Calculated properties

B3LYP-D4/C-PCM gives the second transition state in the aqueous cleavage of the Si-O bond of Si(C6H5)(OH)2-OSiH3 (a cluster model of a low-k film or a silane's monolayer) by H3PO4 (3 further explicit waters, etchant at 1 mol/L, associative path; at this point: H transfer) an interatomic distance r(Si-O) for the bond to the departing group of 1.833 Å and an imaginary frequency (absolute value) of 360 1/cm.

B3LYP-D4/C-PCM gives the intermediate in the aqueous cleavage of the Si-O bond of Si(OH)2-O in the ring Si(OH)2O(SiH2O)4 (a cluster model of SiO2) by H2PO4⁻ (3 further explicit waters, etchant at 1 mol/L, associative path; at this point: adduct) an interatomic distance r(Si-O) for the bond to the departing group of 1.767 Å.

B3LYP-D4/C-PCM predicts that the second transition state in the aqueous cleavage of the Si-O bond of SiF3-OZr(OH)3 (a cluster model of a silicate of Zr) by OH⁻ (3 further explicit waters, etchant at 1 mol/L, associative path; at this point: 2 H transfers) has an interatomic distance r(Si-O) for the bond to the departing group of 1.651 Å and an imaginary frequency (absolute value) of 1002 1/cm.

B3LYP-D4/C-PCM gives the first transition state in the aqueous cleavage of the Si-O bond of SiH(SiH3)2-OH (a cluster model of silicon) by acid hydrolysis with H3O⁺ (3 further explicit waters, etchant at 1 mol/L, associative path; at this point: Si-O forms and H transfer) an interatomic distance r(Si-O) for the bond to the departing group of 1.807 Å, an imaginary frequency (absolute value) of 400 1/cm, an internuclear distance of the nascent Si–O bond of 2.386 Å and a ∠(incoming group···central atom–leaving group) of 168 deg.

B3LYP-D4/C-PCM gives transition state 2 for aqueous-phase rupture of the Si–O bond by F⁻ in a Si(OSiH3)F2-OSiH3 cluster representing SiO2 (2 further explicit waters, etchant at 1 mol/L, associative path; at this point: Si-O forms) an interatomic distance r(Si-O) for the bond to the departing group of 1.711 Å, an imaginary frequency (absolute value) of 70 1/cm, an internuclear distance of the nascent Si–O bond of 2.710 Å and a ∠(incoming group···central atom–leaving group) of 77 deg.

B3LYP-D4/C-PCM predicts that the first intermediate in the aqueous cleavage of the Si-O bond of SiF3-OZr(OH)3 (a cluster model of a silicate of Zr) by F⁻ (3 further explicit waters, etchant at 1 mol/L, associative path; at this point: adduct) has an interatomic distance r(Si-O) for the bond to the departing group of 1.616 Å.

B3LYP-D4/C-PCM gives TS2 for Si–O bond cleavage in Si(OH)3-OSi(OH)2F (SiO2 cluster model) by aqueous HF2⁻ (3 further explicit waters, etchant at 1 mol/L, associative path; at this point: Si-O breaks and H transfer) an interatomic distance r(Si-O) for the bond to the departing group of 1.954 Å and an imaginary frequency (absolute value) of 156 1/cm.

B3LYP-D4/C-PCM predicts that the second transition state in the aqueous cleavage of the Si-O bond of SiF3-OZr(OH)3 (a cluster model of a silicate of Zr) by acid hydrolysis with H3O⁺ (3 further explicit waters, etchant at 1 mol/L, associative path; at this point: H transfer) has an interatomic distance r(Si-O) for the bond to the departing group of 1.659 Å and an imaginary frequency (absolute value) of 236 1/cm.